| Formula | Space group | Theory | Remark | Result |
|---|---|---|---|---|
| NaCuI<sub>2</sub> | #123 | PET-MAD-S 1.6 (machine-learned potential) | - | lowest ω<sub>opt</sub>(Γ) (< 0 if imaginary) -87.52 cm-1 |
| Al<sub>2</sub>PN | #115 | PET-OMAD-S (machine-learned potential) | without LO-TO splitting | highest-frequency Γ mode without LO–TO splitting 534 cm-1 |